compound	space group	system	expt.	method	remark	result
rhombohedral perovskite BaCeO3	-	-	-	r²SCANh	-	magnetic moment 0.00 μ_B/atom
V3Co2SiN	Fd-3m	-	-	r2SCAN	-	theoretical band gap Eg 0.00 eV
NaGaBiSb3 (102)	Pnma, #62	-	-	r²SCAN+rVV10	may be polar	γ_surf 0.57 J/m²
Ba2Ag17	R-3m, #166	-	-	r²SCAN+rVV10	-	formation enthalpy -0.09 eV/atom
InTeI	P3m1, #156	-	-	r²SCAN+rVV10	-	B0 19 GPa
HfZrO4	P-4m2, #115	-	-	PBEsol, harmonic	-	PBEsol frequency of the lowest zone-center optical mode (imaginary given as negative) 91 cm^-1; highest Γ-point phonon frequency without LO-TO splitting (PBEsol) 649 cm^-1; lowest phonon frequency at cell-doubling q-points (PBEsol, negative if imaginary) 35 cm^-1; PBEsol frequency of the most unstable phonon mode (negative, or 0 if no mode is unstable) 0 cm^-1; ω_max (PBEsol phonons) 713 cm^-1; average phonon wavenumber in GGA-PBEsol 358 cm^-1
CuScO2	Pna21, #33	-	-	r2SCAN	-	B0 81 GPa
In7AlSb8	F-43m, #216	-	-	r²SCAN+rVV10	-	ρ 5.52 g/cm3; decomposition energy ΔEd (compound minus competing phases) 5 meV atom⁻¹; cohesion energy 2.99 eV/atom
Cu3Mo2O9	P-1, #2	-	-	r²SCAN+U	-	magnetic moment 0.00 μ_B/atom
BeWN2	R3m	-	-	G0W0@r²SCAN (with r²SCAN's spin-orbit coupling added)	-	minimum vertical band gap from one-shot GW with spin-orbit coupling 1.82 eV; theoretical offset of the smallest direct gap above the band gap in G0W0 with SOC 0.21 eV
BaB6	Pm-3m, #221	-	Young's modulus = 385 GPa (CaB6 type)	r2SCAN	-	shear modulus 139 GPa; Young's modulus 319 GPa
WMoSi2P6	P-3m1	-	-	rev-vdW-DF2	-	theoretical band gap Eg 0.58 eV
LiGa2AsTe2	Cmc21	bands: hse06, direction: fastest, kelvin: 300, field: 100, length: 50	-	ensemble Monte Carlo (on r²SCAN's valleys corrected by HSE06)	-	average electron transit velocity for the first 50 nm traveled in a 100 kV/cm field 1.64 10⁷ cm/s; electron drift mobility in the field direction from Monte Carlo simulation 1600 cm²/(V s)
stannite Cu2CdGeSe4	I-42m, #121	-	-	Boltzmann equation in r²SCAN	-	off-diagonal share of the lattice thermal conductivity at room temperature from r2SCAN Boltzmann transport 2.85 %; lattice thermal conductivity anisotropy ratio κ_max/κ_min at room temperature (BTE, r2SCAN) 1.10; lattice thermal conductivity along the least conductive direction at room temperature (BTE, r2SCAN) 3.93 W/m·K; r2SCAN Boltzmann-equation mean phonon linewidth relative to frequency at room temperature 3.83 %; directionally averaged lattice contribution to the thermal conductivity at room temperature (DFT, r2SCAN) 4.2 W/m·K
K2CaBi2	P4/mbm	-	-	r²SCAN+rVV10	-	ρ 4.61 g/cm3; decomposition energy ΔEd (compound minus competing phases) 119 meV atom⁻¹; cohesion energy 2.43 eV/atom
Ni2AlO4	Fd-3m, #227	-	-	r2SCAN	-	V/N 9.5 Å³/atom